Task: estimate the a learned potential, in random cells that it relaxed and DFT didn't result for K3Sc3Zr2O10 in Cmcm, #63 (pair: Sc Zr).
Answer: E_ord (MLIP energies, cells relaxed with the MLIP and not DFT) 16 meV/atom

Q: What does a learned potential, in random cells that it relaxed and DFT didn't give for Mn3SiO8 in P2, #3 (pair: Mn Si)?
A: The E_ord (MLIP energies, cells relaxed with the MLIP and not DFT) is 0.0 meV/atom.

Q: What does a learned potential, in random cells that it relaxed and DFT didn't give for MnV2O4 in I41/a, #88 (pair: Mn V)?
A: The E_ord (MLIP energies, cells relaxed with the MLIP and not DFT) is 89 meV/atom.

Task: estimate the a learned potential, in random cells that it relaxed and DFT didn't result for LaPt4Cd in F-43m, #216 (pair: Cd La).
Answer: E_ord (MLIP energies, cells relaxed with the MLIP and not DFT) 84 meV/atom